Calculations on an isolated pair of neutral Sc and Zn atoms (lowest electronic state found, classical scattering by the repulsive part of the potential, by centre-of-mass energy) with scalar-relativistic r2SCAN (remark: not checked against measurements) yield a σ$_{m}$ at 100 eV of 3.44 Å², a σ$_{m}$ at 300 eV of 2.02 Å², a σ$_{m}$ at 1000 eV of 1.04 Å² and a σ$_{m}$ at 3000 eV of 0.532 Å².
Calculations on an isolated pair of neutral La and Bi atoms (lowest electronic state found, classical scattering by the repulsive part of the potential, by centre-of-mass energy) with scalar-relativistic MP2 (remark: not checked against measurements) yield a σ$_{m}$ at 100 eV of 6.74 Å², a σ$_{m}$ at 300 eV of 4.24 Å², a σ$_{m}$ at 1000 eV of 2.40 Å² and a σ$_{m}$ at 3000 eV of 1.34 Å².